Q: What does DFT-PBEsol give for fcc Ir (001) in No. 225 (3.8 Å film)?
A: The N(E) within ~0.2 eV of EF is 1.810 states/eV per atom.